compound & symmetry & system & method & result \\
\hline
titanium(III) nitride & - & under uniaxial strain of +0.5% in the [001] direction & MEAM (force field) & lowest q = 0 optical phonon frequency ν$_{opt}$ (minus sign if imaginary) 440.3 cm-1 \\
Ba$_{2}$ZrPbO$_{6}$ & I4/m, No. 87 & - & GGA-PBEsol & lowest q = 0 optical phonon frequency ν$_{opt}$ (minus sign if imaginary) 16.55 cm-1; mean clamped-ion dielectric constant 5.288; static refractive index n(0) averaged over directions 2.300; optical birefringence (extraordinary minus ordinary) 0.025 \\
MgZnO2 & P-4m2 & -0.5% biaxial strain in the (001) plane & LDA & lowest q = 0 optical phonon frequency ν$_{opt}$ (minus sign if imaginary) 179.6 cm-1 \\
AgCu$_{3}$O$_{2}$ & R-3m, No. 166 & - & MACE-MPA-0+D3(BJ) (machine-learned potential) & lowest q = 0 optical phonon frequency ν$_{opt}$ (minus sign if imaginary) 46.19 cm-1 \\
titanium disulphide & P-3m1, No. 164 & biaxially strained by +1.5% in the (0001) plane & PBE+D3(BJ) & lowest q = 0 optical phonon frequency ν$_{opt}$ (minus sign if imaginary) 150.3 cm-1 \\
Li$_{2}$IrOsO$_{6}$ & R3, No. 146 & - & PET-OMat-S (machine-learned potential) & lowest q = 0 optical phonon frequency ν$_{opt}$ (minus sign if imaginary) 150.3 cm-1 \\
LaMn$_{4}$Ga$_{8}$ & I4/mmm, No. 139 & - & PET-OMat-S (machine-learned potential) & lowest q = 0 optical phonon frequency ν$_{opt}$ (minus sign if imaginary) 91.01 cm-1 \\
ordered Cd$_{0.5}$Zn$_{0.5}$F$_{2}$ & Cmmm, No. 65 & P = 3 GPa & PBEsol+D3 & lowest q = 0 optical phonon frequency ν$_{opt}$ (minus sign if imaginary) -83.06 cm-1 \\
BaMg$_{2}$Al$_{2}$ & Cm, No. 8 & - & PET-OMat-S (machine-learned potential) & lowest q = 0 optical phonon frequency ν$_{opt}$ (minus sign if imaginary) 62.79 cm-1 \\
barium diiodide & Pnma, No. 62 & - & r²SCAN & lowest q = 0 optical phonon frequency ν$_{opt}$ (minus sign if imaginary) 24.13 cm-1; mean clamped-ion dielectric constant 3.979; static refractive index n(0) averaged over directions 1.995 \\
Bi$_{2}$Sb$_{2}$S$_{3}$Te$_{3}$ & R3m, No. 160 & - & PBE+D3(BJ) & lowest q = 0 optical phonon frequency ν$_{opt}$ (minus sign if imaginary) 21.01 cm-1 \\
potassium chloropalladite & P4/mmm, No. 123 & - & PET-OMAD-S+D3(BJ) (machine-learned potential) & lowest q = 0 optical phonon frequency ν$_{opt}$ (minus sign if imaginary) 91.10 cm-1 \\
InGa$_{2}$AlAs$_{4}$ & P-4m2, No. 115 & -3.6% [100] uniaxial strain, lateral dimensions fixed & PET-OMAD-S+D3(BJ) (machine-learned potential) & lowest q = 0 optical phonon frequency ν$_{opt}$ (minus sign if imaginary) 41.93 cm-1 \\
ordered In$_{0.25}$Al$_{0.75}$N & P3m1, No. 156 & - & PET-OMat-S (machine-learned potential) & lowest q = 0 optical phonon frequency ν$_{opt}$ (minus sign if imaginary) 98.86 cm-1 \\
LiAsO2 & R-3m & - & SevenNet-l3i5+D3(BJ) (machine-learned potential) & lowest q = 0 optical phonon frequency ν$_{opt}$ (minus sign if imaginary) -266.9 cm-1 \\
ordered Sc$_{0.5}$In$_{0.5}$N & P-3m1, No. 164 & under uniaxial strain of -2.4% in the [0001] direction & GGA-PBE & lowest q = 0 optical phonon frequency ν$_{opt}$ (minus sign if imaginary) 78.24 cm-1 \\